First-principles data

At the r2SCAN level, VMo2B2(101) surface (space group #127) (5.5 Å slab) shows a mean nearest-neighbour (NN) spacing of 2.074 angstrom, a slab thickness between the outermost nuclei of 4.697 angstrom and a minimum distance between any two atoms of 1.762 angstrom. According to r2SCAN, copper diphosphide(001) surface (space group #14) (10.3 Å slab) has a mean nearest-neighbour (NN) spacing of 2.204 angstrom, a slab thickness between the outermost nuclei of 9.347 angstrom and a minimum distance between any two atoms of 2.135 angstrom. At the PBEsol level, V3Fe2(110) surface (space group #123) (4.1 Å slab) shows a mean nearest-neighbour (NN) spacing of 2.286 angstrom, a slab thickness between the outermost nuclei of 2.029 angstrom and a minimum distance between any two atoms of 2.250 angstrom. At the r2SCAN level, niobium dioxide(001) surface (space group #14) (10.1 Å slab) shows a mean nearest-neighbour (NN) spacing of 1.928 angstrom, a slab thickness between the outermost nuclei of 9.631 angstrom and a minimum distance between any two atoms of 1.828 angstrom. At the r2SCAN+D3(BJ) level, a two-dimensional crystal of TiSTe (space group #10) (2L) shows a mean nearest-neighbour (NN) spacing of 2.530 angstrom, a distance between the outermost atomic planes of 10.18 angstrom and an average interlayer spacing of 6.451 angstrom. At the r2SCAN level, V5Au(100) surface (space group #65) (6.5 Å slab) shows a mean nearest-neighbour (NN) spacing of 2.498 angstrom, a slab thickness between the outermost nuclei of 4.564 angstrom and a minimum distance between any two atoms of 2.447 angstrom. At the PBEsol level, a slab cut parallel to the (010) plane of Cs4PtO4 (around 13 Å in thickness, indices relative to the ordered structure's axes, outermost O exchanged for S) shows a mean nearest-neighbour (NN) spacing of 2.367 angstrom, a distance between the outermost atomic planes of 13.75 angstrom and a distance from a substituted site to the nearest host atom in the film of 2.347 angstrom. At the r2SCAN level, the (110) surface of Sc5Ir4In (space group P4/mmm) (8.8 Å film) shows a mean nearest-neighbour (NN) spacing of 2.724 angstrom, a slab thickness between the outermost nuclei of 7.074 angstrom and a minimum distance between any two atoms of 2.660 angstrom.